DFT results

Crystal; Space group; System; Method; Remark; Energy of substitution [eV]
LuNiZnIn; No. 216; Ga_Zn defect, site fraction 1/8; PET-OMAD-S (machine-learned potential); -; -0.05
Zr8C3N5; Cm; Si substituting for C (site 2 of 3), 1 in 9; PBEsol; -; 3.27
SnGeSiN4; No. 11; Ce_Sn defect, site fraction 1/4; r²SCAN; -; -2.62
ordered Hf0.5Ti0.5S2; No. 7; P_S defect (site 4 of 4), site fraction 1/16; MACE-MPA-0 (machine-learned potential); -; 1.53
ordered Hf0.2Ti0.8Se2; No. 164; Sb_Ti defect (site 2 of 2), site fraction 1/12; PBE; doubtful: it includes the strain energy of another functional's geometry; 3.34
C15 HfZn2; -; Au_Zn defect, site fraction 1/16; PBE; -; -0.33
CuTi2S4; I41/amd; In substituting for Cu, 1 in 4; r²SCAN; doubtful: it includes the strain energy of another functional's geometry; 0.54
ordered Li3Cd0.5Zn0.5; No. 166; Cu_Li defect (next to 1 Cd, 10 Li and 3 Zn), site fraction 1/24; PBEsol; -; 0.02
ordered Sn0.125Si0.875; No. 215; Bi_Si defect (next to 3 Si and 1 Sn), site fraction 1/28; PET-OMAD-S (machine-learned potential); -; 1.17
LuScPt2Bi2; No. 160; Ag_Pt defect (next to 4 Bi, 3 Lu and 1 Sc), site fraction 1/8; MACE-MPA-0 (machine-learned potential); -; 2.06
NbSiC2; No. 156; Mo_Nb defect (site 2 of 2), site fraction 1/8; r2SCAN+D3(BJ)-ATM; -; 0.87
fcc Au; -; Co_Au defect, site fraction 1/27; LDA; -; 1.06
α-LiAlO2; R-3m; Cd substituting for Li, 1 in 16; MACE-MPA-0 (machine-learned potential); -; 4.66
SiO2; No. 1; B_Si defect (site 1 of 4), site fraction 1/8; MACE-MPA-0 (machine-learned potential); -; 3.55
MgMn; No. 221; Cu_Mn defect, site fraction 1/16; PBEsol; -; -0.69
TaMoN2; No. 187; Ti_Ta defect, site fraction 1/9; PBEsol; -; -1.60